First-principles data

germanium-doped R3m InGaZnO₄ with a dopant concentration of 1.4×10²¹ cm⁻³ (11.1% of the gallium sites), non-SOC calculation, crystal with distinct Ga and Zn layers, ordered array of charge-neutral dopants, undoped lattice constants from r2SCAN / TASK on r²SCAN geometries (remark: not checked against measurements) / band velocity at the Fermi surface normalized to the undoped band's (corrected for the dopant array's band folding): 1.01 / Bloch character of the unfolded band at the Fermi energy: 96 % / Ge-projected weight of the band at E_F: 5.0 % / projected weight of the undoped band on the atom to be replaced, at the Fermi surface: 2.1 %
2H-WSe2 (P63/mmc) with As on 6.25% of the Se sites (2.0×10²¹ cm⁻³), bulk layered crystal, periodic array of neutral dopants, at the undoped r2SCAN+rVV10 lattice, no spin-orbit coupling / HSE06 on r²SCAN+rVV10 geometries (remark: not checked against measurements) / band velocity at the Fermi surface normalized to the undoped band's (corrected for the dopant array's band folding): 1.09 / Bloch character of the unfolded band at the Fermi energy: 81 % / As-projected weight of the band at E_F: 7.4 % / projected weight of the undoped band on the atom to be replaced, at the Fermi surface: 1.6 %
Si3Ge (P-4m2) with P on 0.694% of the Si sites (2.5×10²⁰ cm⁻³), ordered alloy, periodic array of neutral dopants, site beside 4 Si, at the undoped r2SCAN lattice, site symmetry -42m, no spin-orbit coupling / LAK on r²SCAN geometries (remark: not checked against measurements; another form is close in energy, and other methods may prefer it) / band velocity at the Fermi surface normalized to the undoped band's (corrected for the dopant array's band folding): 1 / Bloch character of the unfolded band at the Fermi energy: 99 % / P-projected weight of the band at E_F: 0.7 % / projected weight of the undoped band on the atom to be replaced, at the Fermi surface: 0.3 %
4H-SiC (P63mc) with Ga on 2.78% of the Si sites (1.3×10²¹ cm⁻³), periodic array of neutral dopants, site beside 4 C (hexagonal), at the undoped r2SCAN lattice, site symmetry 3m, no spin-orbit coupling / HSE06 on r²SCAN geometries (remark: not checked against measurements; another form is close in energy, and other methods may prefer it; the mass is rough, as the band is strongly mixed) / band velocity at the Fermi surface normalized to the undoped band's (corrected for the dopant array's band folding): 0.99
SnO₂ (P42/mnm) doped on the Sn site at an atomic ratio Zr/(Zr + Sn) = 2.08% (5.7×10²⁰ cm⁻³), periodic charge-neutral doping, pristine r2SCAN lattice constants, SOC not included / LAK on r²SCAN geometries (remark: not checked against measurements) / conduction band velocity normalized to the undoped band's at the level one electron per dopant would reach (corrected for the dopant array's band folding): 0.99 / spectral weight retained by the unfolded CB at the energy that one electron per dopant would fill it to: 97 % / Zr character of the conduction band at the Fermi level corresponding to one electron per dopant: 0.2 % / projection of the pristine host conduction band onto the atom the dopant replaces, at the Fermi energy assuming one electron per dopant: 1.2 %
2H-WS₂ (P63/mmc) substitutionally doped with nitrogen to 7.7×10²⁰ cm⁻³ (2.08% of the sulfur sites), neutral dopants periodically arranged in the layered bulk, cell fixed to the undoped r2SCAN+rVV10 one, spin-orbit interaction omitted / HSE06 on r²SCAN+rVV10 geometries (remark: not checked against measurements; its carriers are neither clearly free nor bound) / band velocity relative to the undoped band's (corrected for the array's band folding, valence band, at the level that one hole per dopant would reach): 0.93 / retained spectral weight of the unfolded valence band at the energy corresponding to one hole per dopant: 55 % / share of the band on N (valence band, at the level that one hole per dopant would reach): 11 % / share of the band on the replaced atom before doping (valence band, at the level that one hole per dopant would reach): 0.6 %
2H polytype of MoTe₂ (P63/mmc) with phosphorus replacing 6.25% of the tellurium (1.6×10²¹ dopant atoms per cm³), neutral dopants periodically arranged in the layered bulk, cell fixed to the undoped r2SCAN+rVV10 one, spin-orbit interaction omitted / LAK on r²SCAN+rVV10 geometries (remark: not checked against measurements; its carriers are neither clearly free nor bound) / band velocity relative to the undoped band's (corrected for the array's band folding, valence band, at the level that one hole per dopant would reach): 1.04 / retained spectral weight of the unfolded valence band at the energy corresponding to one hole per dopant: 78 % / share of the band on P (valence band, at the level that one hole per dopant would reach): 2.5 % / share of the band on the replaced atom before doping (valence band, at the level that one hole per dopant would reach): 1.1 %
niobium-doped R3m InGaZnO₄ with a dopant concentration of 1.4×10²¹ cm⁻³ (11.1% of the zinc sites), non-SOC calculation, crystal with distinct Ga and Zn layers, ordered array of charge-neutral dopants, undoped lattice constants from r2SCAN / HSE06 on r²SCAN geometries (remark: not checked against measurements; its carriers are neither clearly free nor bound) / conduction band velocity normalized to the undoped band's at the level one electron per dopant would reach (corrected for the dopant array's band folding): 1.01 / spectral weight retained by the unfolded CB at the energy that one electron per dopant would fill it to: 97 % / Nb character of the conduction band at the Fermi level corresponding to one electron per dopant: 1.6 % / projection of the pristine host conduction band onto the atom the dopant replaces, at the Fermi energy assuming one electron per dopant: 0.9 %
Ge-doped 4H-SiC (P6₃mc, 1.3×10²¹ cm⁻³, 2.78% of C sites substituted), neutral dopants periodically arranged on quasi-cubic sites (4 Si neighbors, symmetry 3m), undoped lattice constants from r2SCAN, SOC omitted / r2SCAN meta-GGA (remark: not checked against measurements; another form is close in energy, and other methods may prefer it) / conduction band velocity normalized to the undoped band's at the level one electron per dopant would reach (corrected for the dopant array's band folding): 0.99 / spectral weight retained by the unfolded CB at the energy that one electron per dopant would fill it to: 93 % / Ge character of the conduction band at the Fermi level corresponding to one electron per dopant: 1.9 % / projection of the pristine host conduction band onto the atom the dopant replaces, at the Fermi energy assuming one electron per dopant: 1.1 %
ZnO (P63mc) with I on 6.25% of the O sites (2.6×10²¹ cm⁻³), periodic array of neutral dopants, at the undoped r2SCAN lattice, no spin-orbit coupling / TASK on r²SCAN geometries (remark: not checked against measurements; the mass is rough, as the band is strongly mixed) / band velocity at the Fermi surface normalized to the undoped band's (corrected for the dopant array's band folding): 0.95
Zn-site-doped InGaZnO₄ (R3m, Ge/(Ge + Zn) = 6.25 at.%, N_Ge = 7.7×10²⁰ cm⁻³), non-SOC calculation, crystal with distinct Ga and Zn layers, ordered array of charge-neutral dopants, undoped lattice constants from r2SCAN / TASK on r²SCAN geometries (remark: not checked against measurements) / band velocity at the Fermi surface normalized to the undoped band's (corrected for the dopant array's band folding): 1.01 / Bloch character of the unfolded band at the Fermi energy: 95 % / Ge-projected weight of the band at E_F: 1.4 % / projected weight of the undoped band on the atom to be replaced, at the Fermi surface: 0.5 %
As-doped 4H-SiC (P6₃mc, 1.0×10²¹ cm⁻³, 2.08% of Si sites substituted), neutral dopants periodically arranged on quasi-cubic sites (4 C neighbors, symmetry 3m), undoped lattice constants from r2SCAN, SOC omitted / r2SCAN meta-GGA (remark: not checked against measurements; another form is close in energy, and other methods may prefer it) / band velocity at the Fermi surface normalized to the undoped band's (corrected for the dopant array's band folding): 0.95 / Bloch character of the unfolded band at the Fermi energy: 96 % / As-projected weight of the band at E_F: 6.7 % / projected weight of the undoped band on the atom to be replaced, at the Fermi surface: 1.2 %